Simulation summary

[DFT (r2SCAN)] Ru36La12Si23C (space group P-6m2, #187): net magnetic moment μ = 0.00 μB per atom
[r²SCAN+rVV10] Al3LaC3 (space group P63/mmc, #194), (20-21) slab: surface energy per unit area = 1.66 J/m2